r2SCAN meta-GGA gives tetragonal Au4Ca3Nb [P4/mmm, #123] an elastic tensor component C33 of 111.4 GPa, an elastic tensor component C44 of 23.93 GPa and a polycrystalline Poisson's ratio ν (Hill average) of 0.380. HSE06 hybrid DFT predicts that MoPd8 [I4/mmm] (+0.75% biaxial strain in the (001) plane) (remark: doubtful: the average over energy may be far from the value at the Fermi level itself, and can even change the other way) has a density of states N(E) averaged over approximately EF ± 0.2 eV of 0.488 states/eV per atom. HSE06 hybrid DFT gives rhombohedral CoNiSi2Zr2 [R-3m, #166] a formation energy from the elements of -0.2 eV atom⁻¹. LAK gives cubic Co5Ti [F-43m, #216] (on the lattice of HfCo5) (remark: doubtful) a net spin moment of 1.4 Bohr magnetons per atom. MS1 predicts that Cd4S3Se [Pm] (remark: doubtful: it includes the strain energy of another functional's geometry) has a total-energy difference E − E(ordered Pmn21) of 1.779 meV per atom. SOGGA predicts that tetragonal B2Co2LaO3Y2 [I4/mmm, #139] has a volume of 12 Å3/atom. rigid-ion Morse (force field) predicts that tetragonal ordered Sr0.8Ba0.2O [I4/m, #87] has a bulk modulus B of 71 GPa. r2SCAN+D3(BJ)-ATM predicts that tetragonal La2Mg2NSb2 [I4/mmm, #139] has a density of states N(E) averaged over approximately EF ± 0.2 eV of 0.322 states/eV per atom. rev-vdW-DF2 predicts that orthorhombic bismuth tungstate [Aea2, #41] (+1% biaxial strain in the (100) plane) has a theoretical direct band gap of 2.452 eV. r2SCAN meta-GGA gives cubic CoMgMn2 [F-43m, #216] (remark: not the ground state) a density of states N(E) averaged over approximately EF ± 0.2 eV of 1.099 states/eV per atom, a Fermi-surface average of vF of 2.403 10⁵ m/s, a spin polarisation of the electronic states near the Fermi level of -66.88 % and a largest local magnetic moment (spin contribution) of 3.759 μ_B. HSEsol+SOC predicts that trigonal MoS6SnTi [P3m1, #156] (on the lattice of SnZrMoS6) has a theoretical VBM–CBM gap of 0.0 eV. r2SCAN50 gives trigonal ordered In0.125Ga0.875Te0.375Se0.625 [P3m1, #156] (+3% biaxial strain in the (0001) plane, other dimensions held) a theoretical direct band gap of 2.785 eV. r2SCAN meta-GGA predicts that Al4As3Sb [P-4m2] (remark: doubtful) has an average electron effective mass of 0.25 mₑ. r2SCAN+SOC gives HfZr6In [Cmmm] (Cmmm order) a density of states N(E) averaged over approximately EF ± 0.4 eV of 1.139 states/eV per atom. HSE06 hybrid DFT predicts that monoclinic Pt2Se5TeTi [Cm, #8] has a theoretical VBM–CBM gap of 0.0 eV. PET-OMat-S (machine-learned potential) gives cubic Br6Cs3Sb [Fm-3m, #225] a formation energy from the elements of -1.5 eV atom⁻¹.